Simulation summary

K3LuSi2O7 in P63/mmc
functional: DFT-r2SCAN
heat of formation: -2.9 eV atom⁻¹

cubic CoMoTaTi in F-43m
functional: DFT-r2SCAN
heat of formation: -0.2 eV atom⁻¹

tetragonal In<sub>3</sub>Ag<sub>4</sub>MgBa<sub>2</sub> in P-4m2
functional: DFT-r2SCAN
heat of formation: -0.3 eV atom⁻¹

Cs3CaCd2Br9 in P-3m1
functional: r2SCAN+rVV10
heat of formation: -1.7 eV atom⁻¹

NaBiMn2Cl8 in P2/m
functional: r2SCAN+U+rVV10
heat of formation: -1.5 eV atom⁻¹

tetragonal Ca<sub>2</sub>RbCsAs<sub>2</sub> in P4mm
functional: r2SCAN+rVV10
heat of formation: -1.1 eV atom⁻¹

orthorhombic CH<sub>3</sub>Cl in Cmc2<sub>1</sub>
functional: r2SCAN+rVV10
heat of formation: -0.3 eV atom⁻¹

orthorhombic Zn<sub>2</sub>NiCa in Cmcm
functional: DFT-r2SCAN
heat of formation: -0.3 eV atom⁻¹

Fr2EuH4 in I4/mmm
functional: r2SCAN+rVV10
heat of formation: -0.4 eV atom⁻¹

Ir2PdZn8 in Immm
functional: DFT-r2SCAN
heat of formation: -0.3 eV atom⁻¹

tetragonal MnVTa<sub>2</sub> in P4/mmm
functional: DFT-r2SCAN
heat of formation: -0.1 eV atom⁻¹

LaCo3P2 in Pmmn
functional: DFT-r2SCAN
heat of formation: -0.8 eV atom⁻¹

trigonal W<sub>2</sub>ZnMgN<sub>4</sub> in P-3m1
functional: DFT-r2SCAN
heat of formation: -0.7 eV atom⁻¹

cubic Cu<sub>4</sub>ScCa in F-43m
functional: DFT-r2SCAN
heat of formation: -0.1 eV atom⁻¹

rhombohedral AgLa<sub>7</sub>Br<sub>12</sub> in R-3
functional: r2SCAN+rVV10
heat of formation: -1.8 eV atom⁻¹

rhombohedral InZnAu<sub>4</sub>Sc<sub>2</sub> in R-3m
functional: DFT-r2SCAN
heat of formation: -0.7 eV atom⁻¹

monoclinic BaLi<sub>2</sub>GeSeS<sub>3</sub> in Cm
functional: DFT-r2SCAN
heat of formation: -1.4 eV atom⁻¹

monoclinic Ba<sub>2</sub>NpO<sub>10</sub>P<sub>2</sub> in C2/m
functional: DFT-r2SCAN
heat of formation: -3.0 eV atom⁻¹

hexagonal Pd<sub>2</sub>Rh<sub>3</sub>La in P6/mmm
functional: DFT-r2SCAN
heat of formation: -0.4 eV atom⁻¹

trigonal Ca<sub>2</sub>SrCl<sub>6</sub> in P-31m
functional: r2SCAN+rVV10
heat of formation: -2.8 eV atom⁻¹

trigonal Sr<sub>6</sub>N<sub>3</sub>I<sub>2</sub>Cl in P-3m1
functional: r2SCAN+rVV10
heat of formation: -1.5 eV atom⁻¹

monoclinic FeSe in P2/c
functional: r2SCAN+rVV10
heat of formation: -0.4 eV atom⁻¹
measured: FeSe (P4/nmm): formation enthalpy -0.39 eV/atom (298 K)

monoclinic ZnCdNa<sub>4</sub>Si<sub>4</sub>O<sub>12</sub> in C2
functional: DFT-r2SCAN
heat of formation: -2.5 eV atom⁻¹

orthorhombic Y<sub>2</sub>NaRbF<sub>8</sub> in Pmmm
functional: DFT-r2SCAN
heat of formation: -3.9 eV atom⁻¹

cubic VLi<sub>6</sub>O<sub>5</sub>Cl in F-43m
functional: DFT-r2SCAN
heat of formation: -2.3 eV atom⁻¹

Rh5PdAl4 in P4/mmm
functional: DFT-r2SCAN
heat of formation: -0.9 eV atom⁻¹

monoclinic rubidium fluorosulfite (RbSO2F) in #11
functional: DFT-r2SCAN
heat of formation: -1.9 eV atom⁻¹

tetragonal TiZr<sub>4</sub>HfSi<sub>4</sub> in P4/m
functional: DFT-r2SCAN
heat of formation: -0.9 eV atom⁻¹

rhombohedral Pt<sub>2</sub>Ni<sub>3</sub> in R-3m
functional: DFT-r2SCAN
heat of formation: -0.1 eV atom⁻¹

La4SiSb2 in I-42d
functional: r2SCAN+rVV10
heat of formation: -1.1 eV atom⁻¹

monoclinic Zn<sub>5</sub>Au<sub>2</sub>Ag<sub>5</sub> in C2/m
functional: DFT-r2SCAN
heat of formation: -0.1 eV atom⁻¹

Na3Yb2(BO3)3 in Amm2
functional: DFT-r2SCAN
heat of formation: -2.7 eV atom⁻¹